Simulation summary

With optB88-vdW//rev-vdW-DF2, we obtain for the reaction Rh(CH3C(O)CHC(CH2)O)(acac)* → Rh(acac)* + CH3C(O)CHC(CH2)O* on Rh(111) (acac: acetylacetonate) (remark: this method puts whole depositions too far uphill) a reaction energy E_rxn, non-interacting separate adsorbates of 0.89 eV. With scalar-relativistic r2SCAN, we obtain for an isolated Ta⁰–Tl⁰ atom pair (lowest electronic state found, spin-unrestricted) a mean-square total spin ⟨S²⟩ at a distance of 1 Å of 2.45, a mean-square total spin ⟨S²⟩ at a distance of 1.1 Å of 6.02, a mean-square total spin ⟨S²⟩ at a distance of 1.2 Å of 6.02, a mean-square total spin ⟨S²⟩ at a distance of 1.3 Å of 6.01, a mean-square total spin ⟨S²⟩ at a distance of 1.4 Å of 6.03 and a mean-square total spin ⟨S²⟩ at a distance of 1.5 Å of 6.05. With PBEsol with a finer k-mesh on r2SCAN+rVV10 geometries, we obtain for a shorted capacitor of wurtzite GaN (0001) between W-ended WN(0001) electrodes (8 cation planes thick, NiAs-type WN strained to fit the film, single domain) (remark: the same calculation in r2SCAN+rVV10 missed its lab check; an interface reacted; carriers spilled into the film in r2SCAN+rVV10, so barriers and fields reflect a pinned band edge, not the interface; includes any change in the interface's bonding) a ferroelectric modulation of the electron barrier height (polarisation away from minus towards the electrode) of -0.45 eV. With r2SCAN+rVV10, we obtain for the reaction [C4H7O2]* + HfCl4 → Cl* + [C4H7O2]HfCl3 at a full inhibitor layer of butanoic acid (bound by nPrCOOH + OH* → C4H7O2* + H2O; 3.4 per nm²) on a-SiO2 slab with 4.1 surface OH per nm² (1.45 nm² cell) (remark: not checked against measurements; one patch of a glass that a learned potential made; the separated products may be too high; the slab has a lower form) a reaction energy from the separated reactants to the separated products of 0.43 eV. With harmonic transition-state theory on r2SCAN+rVV10//rev-vdW-DF2, we obtain for the reaction CH2CH* → C2H2* + H* on Ni(111) (remark: the same calculation in rev-vdW-DF2 missed its lab check on barriers) a log10(k_f/s⁻¹) at 200 °C of 10.8, a log10(k_f/s⁻¹) at 300 °C of 11.2, a log10(k_f/s⁻¹) at 400 °C of 11.4 and a log10 of the backward rate constant in site⁻¹ s⁻¹ at 300 °C and unit coverages of 4.8. With LAK + Boltzmann transport with a constant mean free path, we obtain for SrPtAs (P63/mmc) (r2SCAN structure) (remark: not checked against measurements) an orbital contribution to the transverse MR ratio (3-axis avg., B·λ = 100 T·nm) of 0.33 %, an orbital contribution to the transverse MR ratio (3-axis avg., B·λ = 1000 T·nm) of 13 %, a longitudinal orbital MR (three-axis average, field × mean free path = 100 T nm) of 0.11 % and a longitudinal orbital MR (three-axis average, field × mean free path = 1000 T nm) of 2.3 %. Calculations on Hg on Hf's site in monoclinic HfO2 (P21/c) (net spin 1 μB at charge -3 and 0 μB at charge -4, in a metastable form at charge -4) with DD-r2SCAN (remark: one charge is never the lowest (negative U); such values missed their lab check) yield an E_rel (q = -3, from the q = -4 geometry) of 2.04 eV and an E_rel (q = -4, from the q = -3 geometry) of 1.55 eV. Calculations on gaseous CuCl(NH3)⁺ (doublet, cation of: amminechlorocopper) with ωB97X-D3(BJ) yield a ZPVE of 1.094 eV, a lowest harmonic vibrational wavenumber of 31 cm⁻¹ and a maximum harmonic wavenumber ν̃_max of 3555 cm⁻¹. With DFT-r2SCAN, we obtain for S_N at the (10-10) IDB* inversion domain boundary in hexagonal AlN (P63mc, no. 186) (charge +1) (remark: not checked against measurements) a segregation energy at the site closest to the fault plane (negative = bound) of 0.075 eV and a segregation energy at the lowest-energy site near the fault (negative = bound) of -0.074 eV. With B3LYP-D4/C-PCM, we obtain for the second transition state in the aqueous cleavage of the Ge-Ge bond of GeH2(OH)-GeH3 (a cluster model of germanium) by OH⁻ (3 further explicit waters, etchant at 1 mol/L, associative path; at this point: Ge-Ge breaks) a length of the Ge–Ge bond to the leaving group of 3.223 Å and a magnitude of the imaginary vibrational frequency of 54 cm⁻¹. Calculations on SiH2N(CH3)2(a) → SiHN(CH3)2(a) + H(a) on the Si-terminated (112) face of the tetragonal polymorph of MoSi2 with harmonic transition-state theory on r2SCAN+rVV10//rev-vdW-DF2 (remark: the same calculation in rev-vdW-DF2 missed its lab check on barriers) yield a log10(k_f/s⁻¹) at 200 °C of 5.9, a log10(k_f/s⁻¹) at 300 °C of 7.2 and a log10(k_f/s⁻¹) at 400 °C of 8.1. Calculations on the reaction Si-O + NH3 → Si-NH2 + H-O of one molecule with one Si-O bond in amorphous Si2N2O network (at one 1.64 Å bond picked as typical, with the attacked Si bonded to 1 O and 3 N, and the leaving O to 2 Si at an angle of 114° to the bond) with rev-vdW-DF2 on r2SCAN+rVV10 geometries (remark: not checked against measurements; a learned potential made the glass; other bonds change too) yield an encounter complex energy relative to the infinitely separated molecule and glass of 0.45 eV.